Simulation summary

- Sr2SnWO6 (P-1): r²SCAN+rVV10 net magnetization 0.00 μ_B/atom
- LaNiO2 (lanthanum nickel oxide) (C2/m): r²SCANh net magnetization 0.00 μ_B/atom
- LiTlBr4 (lithium thallium bromide) (I-4): r²SCAN+rVV10 net magnetization 0.00 μ_B/atom
- Nb4Mn3Ge (niobium manganese germanide) (I4/mmm): r2SCAN meta-GGA net magnetization 0.00 μ_B/atom